Computed values

Task: estimate the LDA on r²SCAN+rVV10 geometries result for an isolated slab with 8 metal-atom layers built from bulk P42/nmc HfO2 in the (112) orientation (indexed on a 3.6 × 3.6 × 5.2 Å cell, with 3 H2O taken up on each face per 36 Å² cell) (remark: not checked against measurements).
Answer: energy of the parent bulk crystal relative to the bulk monoclinic (P21/c) phase 114.6 meV per cation